At the r2SCAN meta-GGA level, Ca3NbO6 (space group Cmc2_1) shows an energy of formation of -2.93 eV per atom. At the HSE06 hybrid DFT level, GdV2O4 (space group I4_1/amd) shows an energy of formation of -2.95 eV per atom. At the r2SCAN+rVV10 level, Ba2P6O17 (space group P21) shows an energy of formation of -2.61 eV per atom. At the r2SCAN meta-GGA level, K3AuO (space group Pm-3m) shows an energy of formation of -0.82 eV per atom.